First-principles data

* CaMg2Bi2 in P-3m1: DFT (r2SCAN) (remark: no self-trapped carrier was found) energy gain upon hole self-trapping 0.00 eV
* Cd2ZnTe2Se in Cc: r2SCAN+rVV10 (remark: no self-trapped carrier was found) energy gain upon hole self-trapping 0.00 eV
* CdAlSbS in Pca21: DFT (r2SCAN) (remark: no self-trapped carrier was found) energy gain upon hole self-trapping 0.00 eV
* palladium thiophosphate in P-3m1: r2SCAN+rVV10 (remark: no self-trapped carrier was found) energy gain upon hole self-trapping 0.00 eV
* Ba3Si4P6 in P21/m: DFT (r2SCAN) (remark: no self-trapped carrier was found) energy gain upon hole self-trapping 0.00 eV
* CaGeSe2 in Pm: r2SCAN+rVV10 (remark: no self-trapped carrier was found) energy gain upon hole self-trapping 0.00 eV
* CuIn3P2S2 in P-4m2: r2SCAN+rVV10 (remark: no self-trapped carrier was found) energy gain upon hole self-trapping 0.00 eV
* PZT 50/50 in P4mm: DFT (r2SCAN) (remark: no self-trapped carrier was found) energy gain upon hole self-trapping 0.00 eV
* Cd2SnSiP4 in I-4: DFT (r2SCAN) (remark: no self-trapped carrier was found) energy gain upon hole self-trapping 0.00 eV
* AgZn3InS5 in C2221: DFT (r2SCAN) (remark: no self-trapped carrier was found) energy gain upon hole self-trapping 0.00 eV